Simulation summary

We ran r2SCAN on r2SCAN+rVV10 geometries on a Mo atom (bonded to 2 O and 2 Cl, and to 2 O of the surface) of intact adsorbed MoO2Cl2 on bare monoclinic HfO2(001) (coverage 0.95 per nm²) (remark: the surface is metastable, as it has a lower form; partly dissociated, with a bond stretched by over 18%; at best metastable, as a reacted form is lower; a bond of the surface opens; less sure, as electrons probably drifted into a level that the hole pulls down) and found that its QTAIM charge of Mo in the presence of the core hole, including the hole's charge is 2.34 e and its ΔN_Bader of the adsorbate (core-hole state minus ground state, overestimates charge transfer) is 0.48.
We ran rev-vdW-DF2//r2SCAN+rVV10 on the reaction Hf(OtBu)4 → C16H35HfO4* + H* (by C-H scission; Hf(OtBu)4 = tetrakis(tert-butoxo)hafnium) at a full inhibitor layer of (dimethylamino)trimethylsilane (bound by SiMe3(NMe2) → SiC5H14N* + ½ H2; 1.9 per nm²) on clean Ru(0001) surface (lateral cell area: 1.57 nm²) (remark: not checked against measurements; an unconfirmed saddle; the inhibitors move aside, over an unknown barrier) and found that its apparent barrier (transition state vs. separated reactants) is 0.77 eV, its transition-state energy relative to the adsorbed state is 0.89 eV and its transition-state destabilization by the inhibitor (positive if raised), inhibited minus uninhibited surface at their respective best sites is 2.31 eV.
We ran ωB97X-D3(BJ) on the product adduct in the gas-phase ligand-exchange reaction of IrF6 with Al(CH3)2Cl to give IrClF5 and Al(CH3)2F (2S + 1 = 4) and found that its Ir–F separation for the bond that undergoes scission in the reaction is 3.87 Å, its Ir-F Mayer bond order (bond broken by the reaction) is 0.00, its Al–Cl separation for the bond that undergoes scission in the reaction is 3.69 Å, its Al-Cl Mayer bond order (bond broken by the reaction) is 0.00, its r(Ir–Cl) for the bond made in the reaction is 2.18 Å and its MBO of the Ir–Cl bond that forms in the reaction is 1.22.
When Ru_i in alpha-Al2O3 (total magnetic moment 1 μB for q = +1 and 2 μB for q = 0) is calculated with HSE06 hybrid DFT (remark: the spin is unsure; such barriers missed their lab check, and real ones can be far lower), the Marcus electron-capture barrier, q = +1 is 0.01 eV.